When Sc2CsS3 [P-3m1] is calculated with PBEsol, the cell volume per atom is 22 A^3/atom.
When the (001) ordered Mg0.6Hg0.4Se surface [I-4m2] is calculated with band alignment in G0W0 (on r2SCAN's bands), the ionisation energy of the most stable surface (G₀W₀) is 6.52 eV and the electron affinity χ at the G_0W_0 level is 4.80 eV.
When the (131) Ca4Al6O14 surface [Fmm2] is calculated with r²SCAN, the surface energy per unit area is 1.4 J m-2.
When the (011) GaLa3N surface [Cmcm] is calculated with r²SCAN, the surface energy per unit area is 0.8 J m-2.